* single Ru atom adsorbed at an A-type, square-microfaceted step of Co(0001): RPBE distance to the nearest Co atom (at the step's foot) 2.44 Å, Bader charge (at the step's foot) -0.19 e, magnitude of its Hirshfeld spin moment (at the step's foot) 1.76 μB
* Co adatom on Co(1 ML)/Cu(111), pseudomorphic: PBEsol (remark: the added element's arrangement is assumed) distance to the nearest Co atom (at its lowest site) 2.20 Å, height above the clean surface's outermost atom (at its lowest site) 1.52 Å, Bader charge (at its lowest site) 0.08 e, magnitude of its Hirshfeld spin moment (at its lowest site) 2.12 μB, energy in the hcp hollow less that in the fcc hollow -0.073 eV
* lone Rh adatom on a double pseudomorphic Co layer supported on Rh(111): PBEsol (remark: it's partly embedded in the top layer; the added element's arrangement is assumed) distance to the nearest Co atom (at its lowest site) 2.30 Å, height above the clean surface's outermost atom (at its lowest site) 0.92 Å, Bader charge (at its lowest site) -0.35 e, magnitude of its Hirshfeld spin moment (at its lowest site) 0.94 μB
* single Mo adatom on bare CoSi2(111), ending in a Si-Co-Si trilayer: r²SCAN+rVV10 distance to the nearest Co atom (at the easiest hop's saddle) 2.31 Å, height above the clean surface's outermost atom (at the easiest hop's saddle) 1.49 Å, Bader charge (at the easiest hop's saddle) 0.44 e, magnitude of its Hirshfeld spin moment (at the easiest hop's saddle) 2.75 μB